Relaxed structures from a DFT study of the reaction H(g) + F* → HF(g) (abstraction by a radical) at a surface Si atom on F-covered Si(111)

They can include metastable forms and reference structures, such as a clean host or a free molecule. Learned potentials proposed many of the starting structures, and made any amorphous part.

A slab (F8H9Si72, net moment 1 μB), relaxed in r2SCAN+rVV10 with the first 27 atoms held:
89
Lattice="11.5311 0 0 -5.7655 9.9862 0 0 0 27.5" pbc="T T F"
H 0 0 6
H 3.844 0 6
H 7.687 0 6
H -1.922 3.329 6
H 1.922 3.329 6
H 5.766 3.329 6
H -3.844 6.658 6
H 0 6.658 6
H 3.844 6.658 6
Si 0 0 7.49
Si 3.844 0 7.49
Si 7.687 0 7.49
Si -1.922 3.329 7.49
Si 1.922 3.329 7.49
Si 5.766 3.329 7.49
Si -3.844 6.658 7.49
Si 0 6.658 7.49
Si 3.844 6.658 7.49
Si 0 2.219 8.275
Si 3.844 2.219 8.275
Si 7.687 2.219 8.275
Si -1.922 5.548 8.275
Si 1.922 5.548 8.275
Si 5.766 5.548 8.275
Si -3.844 8.877 8.275
Si 0 8.877 8.275
Si 3.844 8.877 8.275
Si 0 2.22 10.625
Si 3.844 2.22 10.625
Si 7.688 2.219 10.624
Si -1.921 5.547 10.625
Si 1.922 5.548 10.626
Si 5.765 5.547 10.625
Si -3.843 8.877 10.62
Si 0.001 8.876 10.625
Si 3.843 8.876 10.625
Si 1.923 1.108 11.406
Si 5.766 1.109 11.41
Si 9.61 1.109 11.41
Si 0.002 4.438 11.414
Si 3.844 4.438 11.414
Si 7.688 4.438 11.41
Si -1.922 7.767 11.406
Si 1.923 7.766 11.414
Si 5.768 7.767 11.406
Si 1.923 1.107 13.756
Si 5.767 1.109 13.762
Si 9.611 1.109 13.762
Si 0.004 4.439 13.769
Si 3.843 4.439 13.769
Si 7.689 4.438 13.762
Si -1.922 7.767 13.756
Si 1.923 7.763 13.769
Si 5.769 7.767 13.757
Si -1.919 3.328 14.547
Si 5.767 3.328 14.547
Si -3.842 6.658 14.544
Si -5.763 9.985 14.543
Si -1.921 9.985 14.543
Si 1.924 9.985 14.547
Si 1.924 3.321 14.551
Si -0.004 6.66 14.551
Si 3.852 6.66 14.552
Si 3.845 -0.001 16.899
Si 7.689 -0.001 16.904
Si -1.92 3.327 16.903
Si 1.924 3.33 16.912
Si 5.768 3.327 16.903
Si -3.842 6.657 16.9
Si 0.003 6.656 16.913
Si 3.843 6.655 16.913
Si -5.764 9.985 16.899
Si 1.923 5.546 17.615
Si 0.002 2.218 17.661
Si 3.847 2.218 17.661
Si 7.69 2.218 17.661
Si -1.92 5.546 17.662
Si 5.768 5.545 17.662
Si -3.841 8.876 17.658
Si 0.002 8.877 17.662
Si 3.846 8.876 17.662
F -0.002 2.215 19.265
F 3.852 2.215 19.265
F 7.69 2.218 19.264
F -1.924 5.542 19.266
F 5.774 5.541 19.266
F -3.84 8.877 19.261
F 0.002 8.883 19.266
F 3.846 8.882 19.266
